Relaxed structures from a DFT study of B on Al's site next to Y on Al's site in AlN (P63mc)

They can include metastable forms, forms that only their symmetry keeps from distorting, and reference structures, such as a clean host or a free molecule. Many lattices were held, and may come from another functional. Learned potentials proposed many of the starting structures, and made any amorphous part.

A supercell with the defect (34 Al, 1 B, 36 N and 1 Y atoms), relaxed in r2SCAN:
72
Lattice="-7.7678 -2.6908 -4.9789 7.7678 2.6908 -4.9789 4.6607 -8.0725 4.9789" pbc="T T T"
N -1.635 -0.89 -8.086
N 1.432 -0.82 -7.951
Al -0.087 -1.799 -7.526
N 3.503 -2.015 -5.876
N -0.231 -1.923 -5.655
N 4.736 -4.556 -5.576
N -1.589 -4.526 -5.563
N 1.58 -4.44 -5.564
N -3.164 -1.843 -5.554
N 4.63 0.86 -5.575
Y 1.66 -0.95 -5.28
Al 4.661 -6.316 -4.976
Al 1.578 -6.248 -4.977
Al 3.206 -3.667 -5.01
Al -3.144 -3.635 -4.956
Al -0.05 -3.627 -4.985
Al -1.624 -0.931 -4.976
Al 4.791 -0.931 -5.01
Al 6.188 1.788 -4.991
N -1.519 -6.308 -3.082
N 1.562 -6.257 -3.076
N 7.785 -6.257 -3.099
N 4.607 -6.229 -3.097
N -0.002 -3.591 -3.082
N 6.228 -3.597 -3.076
N 3.116 -3.549 -3.12
N -1.597 -0.945 -3.067
N 4.654 -0.923 -3.113
N 7.778 -0.912 -3.092
N -4.558 -6.115 -3.018
N -3.192 -3.759 -3.024
N 1.545 -0.902 -3.008
Al -3.051 -7.203 -2.479
Al 0.031 -7.186 -2.485
Al 3.102 -7.181 -2.492
Al 6.182 -7.087 -2.546
Al -1.506 -4.533 -2.478
Al 1.576 -4.464 -2.494
Al 4.654 -4.46 -2.484
Al 7.801 -4.462 -2.492
Al -3.166 -1.864 -2.486
Al -0.004 -1.793 -2.465
Al 3.089 -1.78 -2.452
Al 6.221 -1.806 -2.487
Al 9.362 -1.715 -2.479
Al 4.628 0.872 -2.488
B -4.169 -4.766 -2.364
N 6.212 -6.899 -0.677
N -1.559 -9.882 -0.562
N 0.04 -7.182 -0.589
N 3.112 -7.197 -0.585
N -1.445 -4.517 -0.593
N 1.611 -4.464 -0.578
N 10.866 -4.493 -0.603
N 4.632 -4.438 -0.581
N 7.811 -4.431 -0.594
N -0.009 -1.796 -0.556
N 3.075 -1.777 -0.571
Al -0.013 -8.976 -0.004
Al -1.509 -6.306 0.007
Al 1.579 -6.264 0.001
Al 4.637 -6.229 -0.009
Al 7.781 -6.211 0
Al 0.054 -3.589 0.004
Al 6.22 -3.61 -0.004
Al 3.128 -3.525 0.034
Al 1.542 -0.893 0.116
N 4.646 -6.286 1.892
N 7.753 -6.284 1.902
N 1.587 -6.219 1.9
Al 3.096 -7.194 2.48
Al 6.202 -7.192 2.511

A supercell with the defect (34 Al, 1 B, 36 N and 1 Y atoms), relaxed in HSE06:
72
Lattice="-7.7678 -2.6908 -4.9789 7.7678 2.6908 -4.9789 4.6607 -8.0725 4.9789" pbc="T T T"
N -1.636 -0.89 -8.086
N 1.434 -0.821 -7.946
Al -0.088 -1.798 -7.527
N 3.5 -2.014 -5.878
N -0.227 -1.921 -5.653
N 4.736 -4.556 -5.575
N -1.59 -4.526 -5.562
N 1.58 -4.44 -5.564
N -3.164 -1.844 -5.553
N 4.63 0.86 -5.574
Y 1.659 -0.95 -5.288
Al 4.661 -6.316 -4.977
Al 1.578 -6.247 -4.977
Al 3.207 -3.667 -5.011
Al -3.145 -3.636 -4.955
Al -0.05 -3.627 -4.984
Al -1.623 -0.932 -4.976
Al 4.791 -0.932 -5.011
Al 6.188 1.788 -4.992
N -1.518 -6.309 -3.082
N 1.562 -6.256 -3.076
N 7.785 -6.257 -3.099
N 4.606 -6.228 -3.097
N -0.003 -3.592 -3.081
N 6.228 -3.597 -3.075
N 3.116 -3.549 -3.12
N -1.598 -0.946 -3.066
N 4.655 -0.923 -3.113
N 7.778 -0.911 -3.091
N -4.557 -6.11 -3.015
N -3.196 -3.763 -3.021
N 1.545 -0.902 -3.019
Al -3.051 -7.202 -2.479
Al 0.031 -7.186 -2.485
Al 3.102 -7.181 -2.492
Al 6.181 -7.086 -2.546
Al -1.507 -4.533 -2.478
Al 1.576 -4.464 -2.494
Al 4.654 -4.459 -2.484
Al 7.801 -4.462 -2.492
Al -3.166 -1.865 -2.486
Al -0.003 -1.793 -2.466
Al 3.088 -1.78 -2.453
Al 6.221 -1.806 -2.487
Al 9.363 -1.714 -2.478
Al 4.628 0.871 -2.488
B -4.17 -4.766 -2.364
N 6.212 -6.902 -0.675
N -1.559 -9.884 -0.562
N 0.041 -7.182 -0.589
N 3.112 -7.197 -0.584
N -1.445 -4.517 -0.592
N 1.612 -4.464 -0.577
N 10.866 -4.493 -0.603
N 4.632 -4.438 -0.58
N 7.812 -4.431 -0.594
N -0.008 -1.795 -0.556
N 3.073 -1.777 -0.572
Al -0.013 -8.976 -0.005
Al -1.509 -6.306 0.007
Al 1.579 -6.264 0
Al 4.637 -6.229 -0.009
Al 7.781 -6.21 0
Al 0.054 -3.589 0.004
Al 6.22 -3.61 -0.004
Al 3.129 -3.523 0.035
Al 1.542 -0.893 0.119
N 4.646 -6.285 1.893
N 7.753 -6.284 1.903
N 1.588 -6.218 1.9
Al 3.096 -7.194 2.479
Al 6.202 -7.193 2.509

A supercell with the defect (34 Al, 1 B, 36 N and 1 Y atoms), relaxed in PBEsol:
72
Lattice="-7.7678 -2.6908 -4.9789 7.7678 2.6908 -4.9789 4.6607 -8.0725 4.9789" pbc="T T T"
N -1.623 -0.891 -8.085
N 1.482 -0.847 -7.934
Al -0.073 -1.802 -7.527
N 3.493 -2.009 -5.877
N -0.22 -1.918 -5.652
N 4.733 -4.555 -5.575
N -1.589 -4.525 -5.562
N 1.579 -4.44 -5.563
N -3.16 -1.842 -5.555
N 4.632 0.862 -5.573
Y 1.662 -0.95 -5.275
Al 4.661 -6.318 -4.978
Al 1.579 -6.247 -4.977
Al 3.203 -3.663 -5.01
Al -3.143 -3.633 -4.955
Al -0.047 -3.627 -4.983
Al -1.62 -0.93 -4.975
Al 4.785 -0.931 -5.01
Al 6.191 1.788 -4.994
N -1.524 -6.306 -3.083
N 1.563 -6.258 -3.075
N 7.788 -6.255 -3.099
N 4.612 -6.239 -3.096
N -0.007 -3.591 -3.079
N 3.115 -3.551 -3.119
N 6.226 -3.598 -3.075
N -1.597 -0.946 -3.065
N 4.655 -0.923 -3.113
N 7.777 -0.914 -3.092
N -4.571 -6.104 -3.019
N -3.208 -3.754 -3.025
N 1.545 -0.901 -3.022
Al -3.062 -7.194 -2.481
Al 0.028 -7.183 -2.486
Al 3.102 -7.183 -2.49
Al 6.192 -7.095 -2.545
Al -1.522 -4.529 -2.481
Al 1.574 -4.464 -2.494
Al 4.654 -4.464 -2.484
Al 7.801 -4.461 -2.492
Al -3.166 -1.867 -2.488
Al -0.002 -1.793 -2.466
Al 3.09 -1.781 -2.456
Al 6.22 -1.806 -2.487
Al 9.364 -1.714 -2.48
Al 4.634 0.871 -2.488
B -4.214 -4.74 -2.375
N 6.213 -6.908 -0.674
N -1.558 -9.888 -0.559
N 0.038 -7.181 -0.589
N 3.111 -7.198 -0.583
N -1.449 -4.516 -0.594
N 1.61 -4.465 -0.58
N 10.866 -4.493 -0.603
N 4.631 -4.441 -0.581
N 7.811 -4.432 -0.593
N -0.002 -1.793 -0.553
N 3.076 -1.777 -0.576
Al -0.012 -8.974 -0.006
Al -1.513 -6.305 0.006
Al 1.577 -6.264 0
Al 4.636 -6.232 -0.007
Al 7.785 -6.212 0.001
Al 0.053 -3.59 0.002
Al 6.219 -3.612 -0.005
Al 3.126 -3.526 0.034
Al 1.552 -0.898 0.119
N 4.644 -6.283 1.895
N 7.755 -6.283 1.905
N 1.587 -6.217 1.901
Al 3.095 -7.195 2.479
Al 6.202 -7.191 2.509

A supercell with the defect (34 Al, 1 B, 36 N and 1 Y atoms), relaxed in RPBE:
72
Lattice="-7.7678 -2.6908 -4.9789 7.7678 2.6908 -4.9789 4.6607 -8.0725 4.9789" pbc="T T T"
N -1.624 -0.891 -8.085
N 1.484 -0.849 -7.936
Al -0.072 -1.801 -7.528
N 3.495 -2.01 -5.875
N -0.223 -1.919 -5.653
N 4.735 -4.557 -5.576
N -1.59 -4.525 -5.563
N 1.579 -4.439 -5.563
N -3.162 -1.842 -5.556
N 4.632 0.861 -5.573
Y 1.662 -0.95 -5.268
Al 4.66 -6.319 -4.978
Al 1.579 -6.246 -4.977
Al 3.204 -3.665 -5.01
Al -3.143 -3.633 -4.956
Al -0.049 -3.628 -4.984
Al -1.622 -0.93 -4.975
Al 4.788 -0.93 -5.01
Al 6.19 1.788 -4.994
N -1.524 -6.307 -3.083
N 1.562 -6.257 -3.075
N 7.788 -6.255 -3.099
N 4.611 -6.239 -3.095
N -0.007 -3.59 -3.08
N 6.226 -3.598 -3.075
N 3.115 -3.55 -3.12
N -1.597 -0.946 -3.065
N 4.654 -0.923 -3.113
N 7.778 -0.914 -3.091
N -4.572 -6.107 -3.02
N -3.206 -3.751 -3.027
N 1.544 -0.901 -3.014
Al -3.062 -7.195 -2.482
Al 0.028 -7.183 -2.486
Al 3.102 -7.183 -2.49
Al 6.191 -7.096 -2.547
Al -1.521 -4.529 -2.482
Al 1.573 -4.463 -2.495
Al 4.654 -4.464 -2.484
Al 7.802 -4.461 -2.493
Al -3.165 -1.866 -2.489
Al -0.004 -1.793 -2.464
Al 3.09 -1.781 -2.453
Al 6.22 -1.806 -2.488
Al 9.364 -1.714 -2.48
Al 4.633 0.871 -2.488
B -4.212 -4.741 -2.374
N 6.214 -6.904 -0.674
N -1.558 -9.887 -0.558
N 0.039 -7.181 -0.589
N 3.112 -7.199 -0.582
N -1.447 -4.516 -0.594
N 1.611 -4.466 -0.581
N 10.866 -4.494 -0.604
N 4.63 -4.44 -0.581
N 7.812 -4.43 -0.594
N -0.004 -1.793 -0.552
N 3.076 -1.777 -0.575
Al -0.012 -8.974 -0.006
Al -1.512 -6.305 0.005
Al 1.578 -6.264 0
Al 4.636 -6.231 -0.008
Al 7.785 -6.21 0.001
Al 0.054 -3.59 0.002
Al 6.218 -3.612 -0.005
Al 3.125 -3.526 0.034
Al 1.551 -0.898 0.118
N 4.644 -6.284 1.895
N 7.755 -6.284 1.904
N 1.587 -6.217 1.9
Al 3.095 -7.195 2.478
Al 6.202 -7.19 2.511
